Calculated properties

[rev-vdW-DF2] free-standing 2H-MoSe2 monolayer with Se at the Mo site: most stable charge with Fermi level in mid gap = 0.00 e
[DFT-r2SCAN] chlorine on Ni sites in the NiAl(110) / Si-terminated 3C-SiC(111) coincidence interface, substituting on the most open Ni site, one solute atom per 1.16 nm², matched at 10:14 surface cells, rotated by 10.9°, SiC strained by 1.4% and -0.6% (remark: not checked against measurements; an idealized interface, with no sites tried inside the SiC; the solute relaxes over 1 Å off that site): segregation energy from a substitutional site in bulk NiAl (negative if bound) = -2.23 eV